When Ga$_\text{Ge}$ in tetragonal CdZnGe$_2$P$_4$ [I-4] is calculated with the study of a defect (r²SCAN, against HSE06's band edges), the dopant's formation energy in mid-gap is 0.08 eV. We ran the study of a defect (r²SCAN, against HSE06's band edges, with one trapped carrier's self-interaction removed) on Zn$_\text{Ga}$ in GaN and found that its dopant's formation energy in mid-gap is 1.53 eV. When B$_\text{Si}$ in tetragonal BeZnSi$_2$As$_4$ [I-4] is calculated with the study of a defect (r²SCAN, against HSE06's band edges), the dopant's formation energy in mid-gap is 0.51 eV. When Li$_\text{Mg}$ in tetragonal MgZnSe$_2$ [P-4m2] is calculated with the study of a defect (r²SCAN+rVV10, against HSE06's band edges, with one trapped carrier's self-interaction removed), the dopant's formation energy in mid-gap is 0.13 eV. When Li$_\text{Mg}$ in tetragonal MgHfN$_2$ [I4$_1$/amd] is calculated with the study of a defect (r²SCAN, against HSE06's band edges), the dopant's formation energy in mid-gap is 0.98 eV. We ran the study of a defect (r²SCAN, against HSE06's band edges, with one trapped carrier's self-interaction removed) on Li$_\text{Zn}$ in tetragonal Zn$_3$BeO$_4$ [I-42m] and found that its dopant's formation energy in mid-gap is 0.48 eV. When Na on Cd's site in Cd2SnSiP4 [I-4] is calculated with the study of a defect (r²SCAN, against HSE06's band edges, with one trapped carrier's self-interaction removed), the dopant's formation energy in mid-gap is 0.84 eV. We ran the study of a defect (r²SCAN, against HSE06's band edges) on Li$_\text{Be}$ in tetragonal Be$_2$SnGeP$_4$ [I-4] and found that its dopant's formation energy in mid-gap is 0.81 eV.